{"formula": "layer of atomic H on the Al/Rh-terminated RhAl(110) surface", "case": "10.6 H atoms/nm²", "xc": "RPBE on rescaled rev-vdW-DF2 geometries", "remark": "the same calculation in rev-vdW-DF2 missed its lab check on pure metals", "mean adsorption energy per H atom (H taken from gaseous ½ H2, negative if exothermic) [eV]": -0.18}
{"formula": "the gas-phase reaction SiI(CH3)3 → Si(CH2)(CH3)2 + HI", "xc": "PBE0-D3(BJ)", "remark": "not checked against measurements", "reaction enthalpy ΔrH at T = 298 K [kJ/mol]": 318.2, "reaction entropy at 298 K and 1 bar [J/(mol K)]": 150}
{"formula": "gaseous BCl(NEtMe)", "case": "name: chloro(ethylmethylamido)boron", "xc": "ωB97M-V without VV10//ωB97X-D3(BJ)", "electric dipole moment [D]": 2.98}
{"formula": "amorphous InGaZnO4 of low density (5.53 g/cm³)", "case": "O atom (bonded to 1 Ga and 2 Zn; 3.11 Å from the defect) at interstitial H (charge -1; as H on metal; nearest metals Zn at 1.6 Å, Zn at 1.7 Å, In at 2.3 Å, Ga at 3.3 Å and Zn at 3.5 Å)", "xc": "r2SCAN", "remark": "such values missed their lab check; a learned potential made the glass; usually not the lowest form at this charge", "¹⁷O quadrupole coupling C_Q (eQV_zz/h) [MHz]": 3.74, "EFG tensor asymmetry": 0.80}